DFT results

1. CHCHC on the (111) surface of rhodium: rev-vdW-DF2 nearest-neighbour C_ads–Rh_surf distance 1.94 angstrom, r_max(C–C), adsorbate-internal bonds 1.44 angstrom, intra-adsorbate C–H bond length 1.10 angstrom